1. BiRu3O6 [R3], neutral H interstitial, 30-atom cell: DFT (r2SCAN) density of states N(E) averaged over approximately E_F ± 0.4 eV 0.564 states/eV per atom